First-principles data

Within HSEsol, Sc2O3 (space group R-3c) is found to have a computed direct band gap of 6.149 eV. Experiment gives Sc2O3 (cubic, Ia-3) a band gap of 6.0 eV.
tetragonal InRhCo2C (indium rhodium cobalt carbide) (space group P4/mmm) (in the MgRhCo2C lattice) was studied in PBEsol+SOC, where its magnetization M equals 0.0 μB per atom.
Within rVV10, C28H22O2S4 (space group P21/c) is found to have a lowest zone-center optical phonon frequency (negative if imaginary) of 18.04 cm^-1.
rhombohedral MnNbO3 (manganese niobium oxide) (space group R-3) was studied in PET-OMat-S (machine-learned potential), where its mean atomic volume equals 12 Å3/atom.
Within PBEsol+SOC, hexagonal Na2Ag2GeSn (space group P-6m2) is found to have a mean atomic volume of 20 Å3/atom.
orthorhombic magnesium tetraboride (MgB4) (space group Pnma) (ε_biax = +1.2% in the (001) plane) was studied in hybrid DFT (HSE06), where its effective mass of electrons equals 0.44 m_e.
rhombohedral cadmium aluminum oxide (CdAl2O4) (space group R3m) was studied in DFT (LDA), where its hole eff. mass (directional harmonic avg.) equals 4.612 m_e.
Within DFT (r2SCAN), trigonal CdHg3Zn4Se8 (cadmium mercury zinc selenide) (space group P3m1) is found to have a computed direct band gap of 0.216 eV.
hexagonal SiHBr3 (space group P63) was studied in DFT (LDA), where its computed direct band gap equals 4.499 eV.
Ni5Cu7 (space group Cmmm) was studied in EAM (force field), where its K0 equals 132 GPa.
Within rVV10, TiVS2Se2 (space group P-6m2) is found to have a mean atomic volume of 20 Å3/atom.
hexagonal intermetallic MgCdCu3Sn (space group P63mc) (in the MgCdCu3Ga lattice) was studied in DFT-PBEsol, where its K0 equals 159 GPa.